DFT results

a-InGaZnO4 (cooling rate 3 K/ps), Zn atom (bonded to 5 O; 2.87 Å from the defect) at interstitial H (charge -1; as H on metal; nearest metals In at 1.8 Å, Ga at 2.7 Å, Zn at 2.9 Å, Ga at 2.9 Å and In at 2.9 Å)
functional: r2SCAN meta-GGA
remark: such values missed their lab check; a learned potential made the glass; usually not the lowest form at this charge; includes a lasting rearrangement of the glass; the sign means little, as η is near 1
⁶⁷Zn NQCC (C_Q): -17.9 MHz
asymmetry parameter of the nuclear quadrupole interaction: 0.91